- pristine Ru(0001), Si atom (in C2H6FSi; bonded to F and 2 C, and to Ru of the surface) of reacted SiMe3F (split into C2H6FSi (on Ru) and CH3 (on Ru)), coverage 0.99 × 10¹⁴ cm⁻²: RPBE ΔSCF on r2SCAN+rVV10 geometries (remark: not checked against measurements; other products may be lower) core-level Si 2p3/2 binding-energy shift (relative to Si bonded to F and 3 C in gaseous SiMe3F, after adding the adsorbate-free surface's work function) -1.66 eV